DFT results

Within r2SCAN+rVV10, an MFM capacitor at 0 V (ferroelectric: tetragonal P4mm KNbO3 (001), both electrodes: V (001)) (17 cation planes thick, ending in KO, bcc V strained to fit the film, started as one domain, polarity named as it started, at the interface that the polarization points toward) (remark: not checked against measurements; the electrode is strained by up to 5.8%; the film split into two opposed domains, so its polarization and field are only means) is found to have an areal density of O(film)–V(electrode) contacts of 6.3 per nm², a shortest contact distance between film O and electrode V atoms of 1.76 Å, an avg. contact length, film O to electrode V of 1.76 Å, an areal density of K(film)–V(electrode) contacts of 31.7 per nm², a shortest contact distance between film K and electrode V atoms of 2.74 Å and an avg. contact length, film K to electrode V of 3.39 Å.